compound	system	functional	remark	log10 of the site-normalized backward rate constant in s⁻¹ at unit coverages, 300 °C
surface reaction SiH4_ads → SiH3_ads + H_ads on Mo(110) with 3.6 × 10¹⁴ cm⁻² of preadsorbed Br	1.12 nm² cell	harmonic transition-state theory on r²SCAN+rVV10//rev-vdW-DF2	the same calculation in rev-vdW-DF2 missed its lab check on clean surfaces' barriers; an adsorbed state may be short-lived	6.8